First-principles data

Task: estimate the vdW-DF-C09 result for a F-for-O substitution in rock-salt cadmium oxide (1 out of 16) (remark: doubtful: it includes the strain energy of another functional's geometry).
Answer: substitution energy -1.09 eV